Computed values

compound & symmetry & theory & remark & formation energy from the elements [eV per atom] & measured \\
\hline
YSc$_3$Al$_4$ & Im$\bar{3}$m, cubic & DFT-PBEsol & - & -0.44 & - \\
GeSe2 & P3121 & OFR2 & - & -0.18 & GeSe2 (phase not stated): formation enthalpy -90 kJ/mol (298 K) \\
La$_5$As$_4$S & I4/mmm, tetragonal & DFT-r2SCAN & - & -1.99 & - \\
Ge$_2$Bi$_2$Se$_5$ & Cm, monoclinic & PET-MAD-S 1.6 (machine-learned potential) & - & -0.27 & - \\
Sc$_5$Sb$_4$Te & I4/m, tetragonal & PET-OMat-S (machine-learned potential) & - & -0.99 & - \\
BaCuSi & P2$_1$3, cubic & r2SCAN+SOC & doubtful: it includes the strain energy of another functional's geometry & -0.36 & - \\
Zr$_2$TiVN$_4$ & R3m, rhombohedral & DFT-r2SCAN & - & -1.68 & - \\
BSi2P & I-42d & DFT-r2SCAN & - & -0.20 & - \\
ScTlGeCl6 & P312 & DFT-PBEsol & - & -1.50 & - \\
magnesium telluride (MgTe) & R$\bar{3}$m, rhombohedral & r2SCAN+D4 & doubtful: it includes the strain energy of another functional's geometry & -0.99 & MgTe (wurtzite, P63mc): formation enthalpy -209.3 kJ/mol (298 K) \\
BaYLiSe3 & P21/m & DFT-HSE06 & - & -2.06 & - \\
Y$_2$Cu$_2$Ga & Immm, orthorhombic & PET-OMAD-S (machine-learned potential) & - & -0.41 & - \\
Na6H2Cl3F & Cm & SevenNet-l3i5 (machine-learned potential) & - & -1.38 & - \\
In4Se3S2 & C2/m & DFT (LDA) & doubtful: it includes the strain energy of another functional's geometry & -0.57 & - \\
Ra4Mg4SbP3H4 & P3m1 & DFT-r2SCAN & - & -0.86 & - \\
LaNi2Ga & P63/mmc & DFT-r2SCAN & - & -0.51 & - \\
BiSbTe3 & R3m & r2SCAN+D4 & doubtful: it includes the strain energy of another functional's geometry & -0.20 & - \\
Cu4Al2InBS8 & C2 & DFT-HSE06 & - & -0.71 & - \\
SnGe$_2$SiSe$_8$ & P2, monoclinic & PET-OMat-S (machine-learned potential) & - & -0.32 & - \\
HfZrI$_4$Cl$_2$ & C2, monoclinic & TM & doubtful: it includes the strain energy of another functional's geometry & -1.40 & - \\
yttrium selenide fluoride (YSeF) & P6$_3$/mmc, hexagonal & PET-MAD-S 1.6 (machine-learned potential) & - & -3.19 & - \\
HfTi$_3$Ir$_2$Al$_{16}$ & I4mm, tetragonal & DFT-r2SCAN & - & -0.53 & - \\
K3CrH6 & Fm-3m & MACE-MPA-0 (machine-learned potential) & - & -0.22 & - \\
Sr2Mg6Sn3 & P-62m & DFT-PBEsol & - & -0.35 & - \\
NbTi$_2$SnS$_8$ & C2, monoclinic & DFT-r2SCAN & doubtful: it includes the strain energy of another functional's geometry & -1.13 & - \\
W$_4$Pt$_4$AgAu$_3$ & I4mm, tetragonal & DFT-r2SCAN & - & -0.12 & - \\
Ta$_2$Mo$_4$C$_5$ & P1, triclinic & DFT-PBEsol & - & -0.27 & - \\
CaPb$_4$TeSe$_4$ & I4/m, tetragonal & DFT-r2SCAN & - & -0.94 & - \\
Ag$_2$RhBr$_6$ & P$\bar{3}$1m, trigonal & rVV10 & - & -0.61 & - \\
GeGaF$_5$ & C2/c, monoclinic & DFT-PBEsol & - & -2.36 & - \\
TaPtSe$_3$Te & Cm, monoclinic & MS0 & doubtful: it includes the strain energy of another functional's geometry & -0.44 & - \\
Sc$_2$IrPt & P4/mmm, tetragonal & N12 & doubtful: it includes the strain energy of another functional's geometry & -1.04 & - \\